First-principles data

Ir in Fm-3m, in compression along [110], other stresses relaxed by r²SCAN (remark: past the first instability in r2SCAN) => shortest Ir-Ir distance among the unstrained crystal's neighbours, at the first peak of stress 2.24 Å, longest Ir-Ir distance among the unstrained crystal's neighbours, at the first peak of stress 2.81 Å
a 3-atom W cluster on graphene, lowest form found, unreacted with the surface by rev-vdW-DF2 (remark: the same calculation in r2SCAN+rVV10 missed its lab check) => average adatom–adatom binding energy per atom of the cluster, isolated-adatom reference (positive = attractive) 3.41 eV, energy to remove one atom from the cluster as an isolated adatom 5.22 eV, excess energy per atom relative to the bulk metal 4.62 eV, Eb = (E_slab + n E_atom − E_cluster/slab)/n 4.11 eV
AlH2(CH3) adsorbed on Al-terminated Ni2Al3(10-11) by RPBE//rev-vdW-DF2 (remark: the same calculation in rev-vdW-DF2 missed its lab check) => ΔE_ads (negative for stable adsorption) -1.92 eV, formation energy relative to Al(s), CH4(g) and H2(g) -0.37 eV
interstitial oxygen near the interface between amorphous HfO2 and the underlying amorphous In2O3, 2.9 Å into amorphous In2O3 from interface 2, bonded to 1 Hf + 2 In at charge +1 and to 4 In at charge -2 by HSE (remark: one site in one model; the defect moves or rebonds away from this site; a charge may be bound only by the small cell) => total spin moment in charge state +1 1 Bohr magnetons, O–In bond length, the shortest bond of the O atom, in charge state +1 2.081 Å, partial charge of the oxygen atom from intrinsic atomic orbitals, charge state +1 -0.81 e, max. Hirshfeld spin per atom (O, q = +1) 0.59 Bohr magnetons
Si (silicon), Ga–B defect pair (Ga_Si–B_Si), total spin moment of 1 μB in the -1 charge state and 0 μB in the -2 charge state by HSE (remark: the pair isn't bound at some charges; such values missed their lab check) => ħω_eff, charge state q = -1, along the -1/-2 configuration coordinate 23 meV, E(q = -2, Req of q = -1) − E(q = -2, Req of q = -2) 0.20 eV, Huang–Rhys factor S for relaxation in charge state -2 from the geometry of charge state -1 5.9, ħω_eff, charge state q = -2, along the -1/-2 configuration coordinate 34 meV, PL FWHM (0 K, electron capture, initial charge -1) 0.20 eV
α-cristobalite SiO2(101) surface with 4.9 single silanol groups per nm², band of the O-H stretch of OH bonded to Hf and Si (one mode per cell) at the reacting site after the step O-HfCl3* + MeNH2 → O-HfCl2(NHMe)* + HCl (earlier: HfCl4 binds at O-H and loses Cl as HCl), cell covering 1.6 square nanometres by GGA-PBEsol (remark: not checked against measurements; another conformer than in r2SCAN+rVV10; the product may have lower forms) => out-of-plane IR intensity per cell 22 km/mol
clean NiSi(010) (Pnma setting, b the shortest axis), C atom (bonded to H and 2 C, and to Si of the surface) of intact adsorbed RuCp2, areal coverage of 0.89 per square nanometer by r2SCAN ΔSCF on r2SCAN+rVV10 geometries (remark: its lab check passed, but had no case like this; the thin slab distorts; the surface is metastable, as it has a lower form; partly dissociated, with a bond stretched by over 18%) => BE(C 1s) relative to the Fermi edge with single-line experimental calibration 284.33 eV
*HCHO → *CH2 + *O on Ru(0001) predosed with oxygen to 11.8 atoms nm⁻², 1.02 nm² of surface per periodic cell by optB88-vdW//rev-vdW-DF2 (remark: the same calculation in rev-vdW-DF2 missed its lab check on clean surfaces' barriers; the barrier may be too high, as the path starts above the reactants' lowest state; the layer rearranges into a higher form than its reference, and a lower one may exist) => intrinsic activation energy of the surface step, from the adsorbed reactant 1.30 eV, activation energy of the reverse reaction from the separately adsorbed products 1.19 eV, saddle-point energy with respect to the gaseous reactant 0.83 eV, TS energy shift, covered minus clean surface, gas-referenced 1.38 eV
(100) surface of Si0.5Ge0.5 with each dimer capped by OH at silicon and H at germanium, the groups alternating sides along the row, O atom (bonded to Ru, and to Si of the surface; one of 2 alike) of intact adsorbed RuO4, areal coverage of 0.82 per square nanometer by r2SCAN+rVV10 (remark: one random arrangement of the alloy; at best metastable, as a reacted form is lower; a bond of the surface opens) => oxygen–ruthenium bond length 1.89 Å, O–Si(surf) bond length 1.75 Å, height along the surface normal, measured from the adsorbate-free slab's topmost heavy atom 0.6 Å
adsorbate-free Si0.75Ge0.25(001)-2×1, band of the bend of SiH bonded to three Si (2 modes per cell) at the reacting site after the step AsH3(g) → AsH2* + H* (at the two atoms of one dimer (bare Si and bare Si)), cell covering 2.4 square nanometres by GGA-PBEsol (remark: not checked against measurements; the product may have lower forms) => out-of-plane IR intensity per cell 0.1 km/mol
homogeneous gas reaction GeCl4 + GeH2 → GeH2ClGeCl3 (bond insertion) by transition-state theory with Eckart tunneling on ωB97M-V//ωB97X-D3(BJ) (remark: this method missed its lab check on rates; overstated, as the saddle lies below the reactants; may be far slower at low pressure) => log₁₀ reaction probability per collision (100 °C, high-pressure limit) -3.9, log₁₀ reaction probability per collision (200 °C, high-pressure limit) -4.0, log₁₀ reaction probability per collision (300 °C, high-pressure limit) -4.0, log₁₀ reaction probability per collision (400 °C, high-pressure limit) -4.0
MoN (molybdenum mononitride) in Pnma, No. 62, interstitial Ga atom by PBEsol on r2SCAN geometries (remark: not checked against measurements; the perfect host can distort, which makes this less sure; it pushes an atom of N off its site) => solution energy of Ga relative to bulk Ga 7.20 eV